First-principles data

| compound | space group | theory | formation energy [eV/atom] |
|---|---|---|---|
| zinc fluorogermanate | P$\bar{3}$1c, #163 | r2SCAN | -2.6 |
| CdAt$_2$ | P$\bar{3}$m1, #164 | r²SCAN+rVV10 | -0.5 |
| TiCr$_2$La$_2$BaO$_9$ | Cmmm, #65 | r²SCAN+U | -3.3 |
| Pd$_3$La$_4$Sb$_8$ | P$\bar{4}$m2, #115 | r²SCAN+rVV10 | -1.0 |
| ScY$_3$La | C2/c, #15 | r2SCAN | 0.1 |
| PuGaIn$_2$Br$_6$ | R3, #146 | r²SCAN+rVV10 | -1.1 |
| Ru$_4$CrV$_5$ | P4/mmm, #123 | r2SCAN | -0.3 |
| Ca$_4$Ni$_3$C$_3$N$_2$ | C2/m, #12 | r2SCAN | -0.5 |
| C$_{17}$H$_{14}$BrMnN$_2$O$_4$S | P$\bar{1}$, #2 | r²SCAN+rVV10 | -0.2 |
| C$_{26}$H$_{20}$N$_2$O$_4$S$_4$ | P$\bar{1}$, #2 | r²SCAN+rVV10 | -0.1 |
| Ir$_2$CeSi | I4$_1$/amd, #141 | r2SCAN | -1.1 |
| V$_2$RbSbO$_8$ | C2/m, #12 | r2SCAN | -2.3 |
| Cu$_2$Ni$_3$Ge$_2$ | R$\bar{3}$m, #166 | r2SCAN | -0.1 |
| PuInCs$_2$Br$_6$ | P2$_1$/c, #14 | r²SCAN+U | -1.8 |
| Sc$_2$SmNa$_3$Te$_6$ | C2/m, #12 | r²SCAN+rVV10 | -1.5 |
| PtBa$_3$LiO$_6$ | R$\bar{3}$c, #167 | r2SCAN | -2.2 |
| OsGd$_3$ | Pnma, #62 | r2SCAN | -0.2 |
| Y2MgCoO6 | P21/c | r²SCAN+U | -2.9 |
| ordered Hf$_{0.75}$Ti$_{0.25}$Pt | Pm, #6 | r2SCAN | -1.1 |
| Ni$_2$Hf$_3$Si$_3$ | Cmcm, #63 | r2SCAN | -0.9 |
| Pd$_3$MgCe$_2$Si$_4$ | P$\bar{4}$m2, #115 | r2SCAN | -0.8 |
| Ni$_2$KS$_3$ | R$\bar{3}$m, #166 | r2SCAN | -0.7 |
| RbNpCl6 | P-31c | r²SCAN+rVV10 | -2.0 |
| C12OBr10 | P-1 | r²SCAN+rVV10 | 0.2 |
| In$_2$AgLa | Cmcm, #63 | r2SCAN | -0.5 |
| BiAg$_2$Cl$_6$ | P4$_2$/mnm, #136 | r²SCAN+rVV10 | -0.9 |
| C$_{11}$H$_{14}$N$_2$O$_3$Pt | P$\bar{1}$, #2 | r²SCAN+rVV10 | -0.2 |
| Fr$_6$PoO$_6$ | R$\bar{3}$, #148 | r²SCAN+rVV10 | -1.3 |
| Y$_4$SrS$_6$ | Cmcm, #63 | r2SCAN | -2.4 |
| Np$_2$FrO$_6$ | P$\bar{1}$, #2 | r²SCAN+U | -2.9 |
| Zr5NiRu4 | P4/mmm | r2SCAN | -0.6 |
| C$_{10}$H$_6$Br$_4$Cl$_2$CoN$_2$ | P$\bar{4}$b2, #117 | r²SCAN+rVV10 | -0.1 |